Calculated properties

r2SCAN+rVV10 gives tetragonal KAu4In4 [I4/m] an ω_max(Γ) without LO-TO splitting of 186 cm^-1 and a minimum optical vibrational frequency of -26 cm^-1.
r²SCAN gives rhombohedral LaAgO2 [R-3m] an ω_max(Γ) without LO-TO splitting of 575 cm^-1, a phonon frequency ω of the strongest Raman-active mode with 120 < ω < 400 cm⁻¹ of 302 cm^-1, a Raman scattering efficiency of the strongest peak in the 120–400 cm⁻¹ range of 462.1 10⁻⁹ per cm and steradian, a total Raman efficiency S_tot in the 120–400 cm⁻¹ window without LO lines of 462.1 10⁻⁹ per cm and steradian and a Raman area ratio A_peak/A_total (strongest peak within 120–400 cm⁻¹ over full spectrum) of 96 %.
r2SCAN+rVV10 gives AlSeBr [Pnma] an ω_max(Γ) without LO-TO splitting of 467 cm^-1, a phonon frequency ω of the strongest Raman-active mode with 120 < ω < 400 cm⁻¹ of 156 cm^-1, a Raman scattering efficiency of the strongest peak in the 120–400 cm⁻¹ range of 675.2 10⁻⁹ per cm and steradian, a total Raman efficiency S_tot in the 120–400 cm⁻¹ window without LO lines of 763.9 10⁻⁹ per cm and steradian and a Raman area ratio A_peak/A_total (strongest peak within 120–400 cm⁻¹ over full spectrum) of 53 %.
r²SCAN predicts that CsAlH4 [I41/amd] has an ω_max(Γ) without LO-TO splitting of 1822 cm^-1.